DFT results

1. Cs6Pb5GaBr18 [P-1], (11-1) surface: r2SCAN+rVV10 E_surf 0.21 J m-2